Formula  Symmetry  Theory  Result
AgCd2AlS4  Ama2, orthorhombic  r²SCAN  atomic volume 23.3 Å³/atom
Hf2MgSi2  Immm, orthorhombic  r²SCAN  calculated bandgap 0.00 eV
La3Ru2Zn4  C2/m, monoclinic  HSE06  atomic volume 22.3 Å³/atom
Cd2MgSe3  Immm, orthorhombic  SCAN+rVV10  atomic volume 22.0 Å³/atom